Formula, System, Method, Remark, Result
W(110) (clean surface), "H2O adsorbed on a full inhibitor layer of benzenethiol (bound by PhSH → C6H5S* + ½ H2; 2.0 per nm²), cell footprint 1.48 nm²", RPBE//r2SCAN+rVV10, r2SCAN+rVV10 missed its lab check on layers' densities and losses, molecular adsorption energy (negative if bound) 0.09 eV
amorphous SiO2 bearing 4.1 fluorine atoms per square nanometer, "reaction MoOCl4 → MoOCl4* (with its Mo=O added across a bond of the surface's Si, which opens), 1.45 nm² surface unit cell, gas-phase pressure of 10 Pa", transition-state theory on ωB97M-V//r2SCAN+rVV10, "r2SCAN+rVV10 missed its lab check on sticking probabilities; a higher saddle may lie on the way; one patch of a glass that a learned potential made; the product can fall back, so it assumes a further step that takes 1 s; the slab has a lower form; with estimated vibrations", "log10 of the net rate per site in s⁻¹, ignoring competing reactions (150 °C) -19.1; log10 of the net rate per site in s⁻¹, ignoring competing reactions (250 °C) -18.1; log10 of the net rate per site in s⁻¹, ignoring competing reactions (350 °C) -17.5; log10 of the net rate per site in s⁻¹, ignoring competing reactions (450 °C) -17.0"
amorphous WO3 with 4.1 OH per nm² (a model of tungsten's native oxide), "reaction O-H* + MoCl5 → O-MoCl4* + HCl at a full inhibitor layer of ethanol (bound by EtOH + OH* → C2H5O* + H2O; 3.4 per nm²), 1.46 nm² cell, gas at 10 Pa", transition-state theory on optB88-vdW//r2SCAN+rVV10, "not checked against measurements; a surface atom is drawn up, over an unknown barrier; from a constrained structure, not a true saddle; one patch of a glass that a learned potential made; the products lie above the transition state; with estimated vibrations", "log10 of the net rate per site in s⁻¹, ignoring competing reactions (250 °C) 4.0; log10 of the net rate per site in s⁻¹, ignoring competing reactions (400 °C) 3.7; log10 of the net rate per site in s⁻¹, ignoring competing reactions (550 °C) 3.3"
"disordered RuO2 layer on Ru(0001), with 3.8 OH per nm² (a model of ruthenium's native oxide)", "reaction O-H* + Ru(EtCp)2 → O-Ru(EtCp)* + EtCpH (Ru(EtCp)2 = bis(ethylcyclopentadienyl)ruthenium) at a full inhibitor layer of acetylacetone (enol) (bound by Hacac + OH* → C5H7O2* + H2O; 2.5 per nm²), 1.57 nm² surface unit cell, gas-phase pressure of 10 Pa", transition-state theory on optB88-vdW//r2SCAN+rVV10, not checked against measurements; its electronic state is in doubt; one patch of a glass that a learned potential made; with estimated vibrations, "log10 of the net rate per site in s⁻¹, ignoring competing reactions (150 °C) -28.2; log10 of the net rate per site in s⁻¹, ignoring competing reactions (250 °C) -20.6; log10 of the net rate per site in s⁻¹, ignoring competing reactions (350 °C) -17.1"
hydroxylated w-ZnO(0001) with 5.6 bridging OH nm⁻², "MoO2Cl2 adsorbed on a full inhibitor layer of (dimethylamino)trimethylsilane (bound by SiMe3(NMe2) + H* → SiC3H9* + C2H7N; 2.8 per nm²), less one molecule per cell,, cell footprint 1.44 nm²", transition-state theory on HSE06-D3(BJ)//r2SCAN+rVV10, not checked against measurements; the polar slab has an unscreened field; with estimated vibrations, Arrhenius activation energy of molecular desorption (400 °C) 2.48 eV; log10 of the rate constant of molecular desorption in s⁻¹ (250 °C) -5.3; log10 of the rate constant of molecular desorption in s⁻¹ (400 °C) 0.0; log10 of the rate constant of molecular desorption in s⁻¹ (550 °C) 3.4
2×1 reconstruction of Si(100) with one NH2 and one H coadsorbed on each dimer and NH2 at the same end of every dimer in a row, "reaction MoO2Cl2 → MoOCl2* + O*, cell footprint 1.18 nm²", r2SCAN+rVV10, not checked against measurements; its electronic state is in doubt, "reaction energy (from the separated reactants to the adsorbed products, with the surface annealed) -2.43 eV"
amorphous HfO2 with 6.7 F per nm², "tricarbonyl(2,3-dimethylbutadiene)ruthenium adsorbed, 1.19 nm² cell, gas at 10 Pa", transition-state theory on HSE06-D3(BJ)//r2SCAN+rVV10, not checked against measurements; one patch of a glass that a learned potential made; the slab has a lower form, "log10 of the equilibrium fractional coverage by the intact molecule, ignoring reactions (250 °C) -3.8"
bare Ru(0001), "reaction CoCp2 → C10H9Co* + H* (by C-H scission; CoCp2 = bis(cyclopentadienyl)cobalt) at a full inhibitor layer of butanethiol (bound by BuSH → C4H9S* + ½ H2; 5.7 per nm²), less one molecule per cell,, 1.57 nm² cell, gas at 10 Pa", transition-state theory on r2SCAN+rVV10, "not checked against measurements; assumes that the H is carried off; the inhibitors move aside, over an unknown barrier; with estimated vibrations", "log10 of the net rate per site in s⁻¹, ignoring competing reactions (150 °C) -3.9; log10 of the net rate per site in s⁻¹, ignoring competing reactions (250 °C) -3.3; log10 of the net rate per site in s⁻¹, ignoring competing reactions (350 °C) -2.9"
"Si0.5Ge0.5(100)-(2×1), with one H on each dimer atom", "reaction Ge-H* + B2H6 → Ge-B2H5* + H2, 1.22 nm² cell", r2SCAN+rVV10, one random arrangement of the alloy; other bonds change too, length of the new B-Ge bond in the product 2.06 Å
Mo(110) (clean surface), "reaction Al(iBu)3 → Al(iBu)2* + iBu* (Al(iBu)3 = triisobutylaluminium) at a full inhibitor layer of (dimethylamino)trimethylsilane (bound by SiMe3(NMe2) → SiC5H14N* + ½ H2; 2.0 per nm²), less one molecule per cell,, 1.54 nm² surface unit cell, gas-phase pressure of 10 Pa", transition-state theory on r2SCAN+rVV10, not checked against measurements; with estimated vibrations, Arrhenius activation energy of the reaction from the adsorbed state (250 °C) 0.17 eV; log10 of the prefactor of the reaction from the adsorbed state in s⁻¹ (250 °C) 13.1; log10 of the rate constant of the reaction from the adsorbed state in s⁻¹ (250 °C) 11.4; log10 of the reverse rate constant in s⁻¹ (250 °C) 6.6; log10 of the reaction probability per collision (250 °C) 0.0
bare Pt(111), "reaction C4H9S* + H2 → BuSH + H* at a full inhibitor layer of butanethiol (bound by BuSH → C4H9S* + ½ H2; 5.4 per nm²), 1.67 nm² cell", r2SCAN+rVV10, this method missed its lab check on layers' densities and losses; the reference surface relaxed to a lower form, reaction energy (from the separated reactants to the adsorbed products) 0.49 eV; reaction energy (from the separated reactants to the separated products) 1.12 eV; desorption energy of the gaseous product 0.63 eV
Cu(111) (clean surface), "reaction HfCl4 → HfCl3* + Cl* at a full inhibitor layer of phenylphosphonic acid (bound by PhPO3H2 → PC6H6O3* + ½ H2; 4.7 per nm²), 1.48 nm² surface unit cell, gas-phase pressure of 10 Pa", transition-state theory on rev-vdW-DF2//r2SCAN+rVV10, "not checked against measurements; from a constrained structure, not a true saddle; the final products' energy is unknown; the inhibitors move aside, over an unknown barrier; the top may be a constrained point on the way into the layer; with estimated vibrations", "log10 of the net rate per site in s⁻¹, ignoring competing reactions (150 °C) -38.8; log10 of the net rate per site in s⁻¹, ignoring competing reactions (250 °C) -31.3; log10 of the net rate per site in s⁻¹, ignoring competing reactions (350 °C) -26.2"
TiN(100) (clean surface), "reaction [C6H5N]H* + MoO2(acac)2 → [C6H5N]MoO2(acac)* + Hacac (MoO2(acac)2 = bis(acetylacetonato)dioxomolybdenum) at a full inhibitor layer of aniline (bound by aniline → C6H6N* + ½ H2; 4.5 per nm²), less one molecule per cell,, cell footprint 1.78 nm²", r2SCAN+rVV10, its electronic state is in doubt, reacting H-O distance at the transition state 1.08 Å; reacting Mo-N distance at the transition state 2.01 Å; reacting N-H distance at the transition state 1.49 Å; reacting Mo-O distance at the transition state (shorter of two) 2.05 Å; reacting Mo-O distance at the transition state (longer of two) 3.47 Å
hydroxyl-covered hexagonal La2O3(0001) (OH coverage 10.0 nm⁻²), "reaction O-H* + HfCl4 → O-HfCl3* + HCl at a full inhibitor layer of aniline (bound by aniline + OH* → C6H6N* + H2O; 3.3 per nm²), less one molecule per cell,, cell footprint 1.20 nm²", rev-vdW-DF2//r2SCAN+rVV10, "not checked against measurements; from a constrained structure, not a true saddle; the slab has a lower form; the surface has many forms, and lower ones may exist; the true top may be higher", "transition-state energy (relative to the separated reactants) -0.89 eV; activation barrier (from the adsorbed state) 0.59 eV; shift of the transition-state energy by the inhibitor (inhibited less uninhibited surface, each at its best site) 1.20 eV"
bare Rh(111), "MoCl5 adsorbed on a full inhibitor layer of (dimethylamino)trimethylsilane (bound by SiMe3(NMe2) → SiC5H14N* + ½ H2; 2.0 per nm²), 0.99 nm² cell, gas at 10 Pa", transition-state theory on optB88-vdW//r2SCAN+rVV10, "not checked against measurements; its electronic state is in doubt; r2SCAN+rVV10's magnetism here may be an artefact; the inhibitors move aside, over an unknown barrier; with estimated vibrations", "log10 of the equilibrium fractional coverage by the intact molecule, ignoring reactions (400 °C) 0.0"
amorphous TiO2 with 4.1 OH/nm², "reaction O-H* + TiCl4 → O-TiCl3* + HCl at a full inhibitor layer of acetylacetone (enol) (bound by Hacac + OH* → C5H7O2* + H2O; 2.0 per nm²), less one molecule per cell,, cell footprint 1.46 nm²", ωB97M-V//r2SCAN+rVV10, not checked against measurements; one patch of a glass that a learned potential made, "transition-state energy (relative to the separated reactants) -0.31 eV; activation barrier (from the adsorbed state) 0.69 eV; shift of the transition-state energy by the inhibitor (inhibited less uninhibited surface, each at its best site) 0.67 eV; reaction energy (from the separated reactants to the adsorbed products) -0.88 eV; reaction energy (from the separated reactants to the separated products) -0.57 eV"